First-principles data

DFT-r2SCAN run on NiAuSb (space group F-43m) finished: volume = 18.3 Å³/atom
r²SCAN+rVV10 run on Ag6Br5F (space group P3m1) finished: volume = 25.2 Å³/atom